r2SCAN, from the optical spectrum gives Ti4Si2N7 (space group #164) a Drude plasma energy ħω_p of 4.04 eV.
r2SCAN, from the optical spectrum gives Sc3O4 (space group #221) a Drude plasma energy ħω_p of 4.48 eV.
r2SCAN, from the optical spectrum gives Pt2CuAl6 (space group P-3m1) a Drude plasma energy ħω_p of 6.92 eV.
r2SCAN, from the optical spectrum gives Pd4ZnAl3 (space group #139) a Drude plasma energy ħω_p of 8.09 eV.
r2SCAN, from the optical spectrum predicts that CoGaAl (space group #62) has a Drude plasma energy ħω_p of 3.64 eV.
r2SCAN, from the optical spectrum gives VRu2Rh8Ir (space group #139) a Drude plasma energy ħω_p of 6.12 eV.
r2SCAN+rVV10, from the optical spectrum gives Ge5AsTe4 (space group #139) a Drude plasma energy ħω_p of 4.84 eV.
r2SCAN, from the optical spectrum predicts that LaIr3B2 (space group #191) has a Drude plasma energy ħω_p of 4.12 eV.
r2SCAN+rVV10, from the optical spectrum predicts that In3SnO6 (space group #206) has a Drude plasma energy ħω_p of 3.13 eV.
r2SCAN+rVV10, from the optical spectrum gives Li3Y4MgSn4Bi4 (space group #38) a Drude plasma energy ħω_p of 3.89 eV.
r2SCAN+rVV10, from the optical spectrum predicts that NaCuSeF (space group #129) has a Drude plasma energy ħω_p of 2.96 eV.
r2SCAN, from the optical spectrum gives MgPdSn (space group #166) a Drude plasma energy ħω_p of 5.52 eV.
r2SCAN, from the optical spectrum gives Ni2Al3Si (space group P-4m2) a Drude plasma energy ħω_p of 6.90 eV.
r2SCAN, from the optical spectrum predicts that PtTe5 (space group #11) (wavelength: 633, thickness: 10) has a Drude plasma energy ħω_p of 2.96 eV.
r2SCAN, from the optical spectrum predicts that Hf7C5Cl4 (space group #164) has a Drude plasma energy ħω_p of 3.33 eV.
r2SCAN, from the optical spectrum predicts that Ba4SrO4 (space group #87) has a Drude plasma energy ħω_p of 2.09 eV.